DFT results

Calculations on a substitutional Zn impurity at the Ga site (site 1 of 2) in AgCuGa2Se2Te2 (C2, monoclinic) (x_Zn = 25%) with DFT (LDA) yield a calculated gap between filled and empty levels of 0.000 eV.
With DFT-r2SCAN, we obtain for the (010) surface of wolframite-type InNbO4 (17.4 Å thick film) a surface energy of 0.90 J/m².
With DFT-PBEsol, we obtain for the (10-10) surface of LaInO3 (P63/mmc, hexagonal) (13.2 Å thick film) a calculated smallest direct gap of 2.130 eV.
Calculations on a neutral Ta vacancy in TaW2Mo (Immm) (36-atom cell, from the pure elements) with PET-OMat-S (machine-learned potential) yield a formation energy of 4.38 eV.
With DFT-r2SCAN, we obtain for CoV2Se4 (C2/m, monoclinic) (remark: doubtful: the average over energy may be far from the value at the Fermi level itself, and can even change the other way) a density of states within about 0.4 eV of the Fermi level of 0.694 states/eV per atom.
Calculations on Ge3Si2 (I-4m2) with DFT-r2SCAN yield a lattice constant a of 3.939 Å and a lattice constant c of 27.85 Å.
With TPSS, we obtain for a substitutional In impurity at the Mo site in NbMoS2Se2 (P-6m2, hexagonal) (1 in every 4 substituted) (remark: doubtful: the cells may differ in a second way, such as a distortion that only some of them made, so their differences needn't come from the stated change) a density of states within about 0.4 eV of the Fermi level of 0.666 states/eV per atom.
Calculations on the (001) surface of Mg2Y6C (C2/m, monoclinic) (11.4 Å thick film) with DFT-PBEsol yield a density of states within about 0.2 eV of the Fermi level of 1.637 states/eV per atom.
Calculations on Ag5Sn (Cmmm) with DFT-PBEsol (remark: without LO-TO splitting) yield a highest zone-center phonon of 158 cm⁻¹.
Calculations on a substitutional Bi impurity at the Se site (site 2 of 2) in Pb3SSeTe (P3m1, trigonal) (1 in every 6 substituted) with DFT-PBEsol yield a calculated gap between filled and empty levels of 0.000 eV.
With DFT-HSE06, we obtain for a substitutional Mn impurity at the Zn site (site 3 of 4) in Cd3Zn4O7 (Cm, monoclinic) (1 in every 12 substituted) (remark: doubtful) a calculated widest gap near the Fermi level of 1.041 eV.
Calculations on Pb2ZrSnO6 (R3, rhombohedral) with DFT-PBEsol yield a mean electronic relative permittivity of 6.103, a long-wavelength refractive index (mean over directions) of 2.470 and a birefringence (extraordinary less ordinary index) of -0.038.
With DFT (LDA), we obtain for a substitutional Ca impurity at the Ba site (10-fold site) in Ba2CdS3 (Pnma, orthorhombic) (1 in every 16 substituted) (remark: doubtful: it includes the strain energy of another functional's geometry) a substitution energy of 0.70 eV.
With SevenNet-l3i5+D3(BJ) (machine-learned potential), we obtain for the (001) surface of alpha-cristobalite BeF2 (P41212, tetragonal) (6.6 Å thick film) a surface energy of 0.85 J/m².
Calculations on the (010) surface of InAl4PAs4 (Cm, monoclinic) (8.1 Å thick film) with LAK (remark: doubtful: it includes the strain energy of another functional's geometry) yield a surface energy of 0.82 J/m².
With DFT-r2SCAN, we obtain for a neutral Se vacancy (site 5 of 5) in Cd10SSe5Te4 (P1, triclinic) (periodic cell with 40 atoms) a mean outward shift of the defect site's first shell of neighbours of -0.242 Å and a largest shift of a host atom of 0.851 Å.
Calculations on Al2SiSe (I-42d, tetragonal) with HSE03 yield a volume of 23.4 Å³ per atom.
With DFT-HSE06, we obtain for a neutral Si vacancy in Fe6BSi2 (P31m, trigonal) (27-atom simulation cell, with respect to the elemental phases) (remark: doubtful: it includes the strain energy of another functional's geometry) a formation energy of 0.83 eV.
With SCAN+rVV10, we obtain for VCrRuGa (F-43m, cubic) (remark: doubtful: it includes the strain energy of another functional's geometry) a formation energy of -0.39 eV per atom.
With DFT-r2SCAN, we obtain for Ir2CoZn (R3m, rhombohedral) a magnetic moment of 0.68 μB per atom.
With optB88-vdW, we obtain for the (010) surface of Ag2CdSiS3Te (Cm, monoclinic) (11.8 Å thick film) an electron affinity of 4.27 eV.
Calculations on a neutral Se vacancy (next to 1 Ag and 3 Mo) in Mo6AgSe8 Chevrel phase (periodic cell with 30 atoms) with DFT-r2SCAN yield a density of states within about 0.4 eV of the Fermi level of 0.587 states/eV per atom.
Calculations on a substitutional Cd impurity at the Zn site (next to 1 Ni and 2 Zn) in La2NiZn3 (Pmm2, orthorhombic) (1 in every 12 substituted) with DFT-PBEsol yield a substitution energy of 0.05 eV.
Calculations on a substitutional Ir impurity at the Co site in C15 TiCo2 (Fd-3m, cubic) (1 in every 16 substituted) with DFT-r2SCAN yield a density of states within about 0.4 eV of the Fermi level of 1.324 states/eV per atom.
With DFT-HSE06, we obtain for a neutral Al vacancy in MgZr3Pt2PdAl2 (Cm, monoclinic) (27-atom simulation cell, with respect to the elemental phases) (remark: doubtful: it includes the strain energy of another functional's geometry) a formation energy of 2.76 eV.
With TPSS, we obtain for BiSeI (Pnma, orthorhombic) a calculated widest gap near the Fermi level of 1.660 eV and a calculated gap between filled and empty levels of 1.660 eV. Measurements on BiSeI (Pnma) find an optical gap of 1.28 eV (optical absorption).
Calculations on Ta6InSn (Pm-3, cubic) with optB88-vdW (remark: doubtful: the cell and its end members may not have kept one structure) yield an energy of mixing from Ta3Sn and Ta3In in the Pm-3n structure of 4.380 meV/atom.
With DFT-HSE06, we obtain for the (110) surface of RuPt4Pd (P4/mmm, tetragonal) (7.7 Å thick film) (remark: doubtful: it includes the strain energy of another functional's geometry) a surface energy of 2.17 J/m².
With DFT-PBEsol, we obtain for the (11-20) surface of SrAg2Te2 (P-3m1, trigonal) (6.9 Å thick film) a surface energy of 0.41 J/m².
Calculations on the (100) surface of VHfTaC3 (I4mm, tetragonal) (7.8 Å thick film) with DFT-PBEsol yield a surface energy of 3.32 J/m².
Calculations on the (11-20) surface of ScRu2CoGa4 (R-3m, rhombohedral) (6.4 Å thick film) with DFT-PBEsol yield a density of states within about 0.2 eV of the Fermi level of 0.774 states/eV per atom.
With DFT-PBEsol, we obtain for RuCoCu2Al5 (Imm2, orthorhombic) a magnetic moment of 0.12 μB per atom.